ordered Ga0.875Al0.125P0.25Sb0.75 [R3m] by r2SCAN+D3(BJ)-ATM+SOC (remark: doubtful: it includes the strain energy of another functional's geometry) => energy of formation -0.2 eV per atom
CaLa4Te5 [I4/mmm] by DFT (LDA) (remark: doubtful: it includes the strain energy of another functional's geometry) => energy of formation -1.6 eV per atom
HfPt4S2Se8 [Cm], nanosheet, 1-layer slab by HSE06+D3(BJ) (remark: doubtful: it includes the strain energy of another functional's geometry) => energy of formation -0.5 eV per atom
PtIBrCl [C2] by PET-OMat-S+D3(BJ) (machine-learned potential) => energy of formation -0.5 eV per atom
CuHg2InSe4 [Cm] by DFT-PBEsol => energy of formation -0.3 eV per atom
AgIn [P6/mmm] by PET-OMat-S (machine-learned potential) => energy of formation 0.0 eV per atom
Fe6Pd8CoNi [Cmmm] by DFT-HSE06 (remark: doubtful: it includes the strain energy of another functional's geometry) => energy of formation -0.3 eV per atom
CdMg5O6 [Cm] by DFT (LDA) (remark: doubtful: it includes the strain energy of another functional's geometry) => energy of formation -2.4 eV per atom
CoRh4PtNi2 [Cm] by PET-OMat-S (machine-learned potential) => energy of formation 0.0 eV per atom
LaNiZn [P-62m] by optB88-vdW (remark: doubtful: it includes the strain energy of another functional's geometry) => energy of formation -0.4 eV per atom
NaLiV2Se3S [C2/m] by DFT-PBEsol => energy of formation -1.0 eV per atom
NbRh2Al3 [P4/mmm] by rev-vdW-DF2 (remark: doubtful: it includes the strain energy of another functional's geometry) => energy of formation -0.8 eV per atom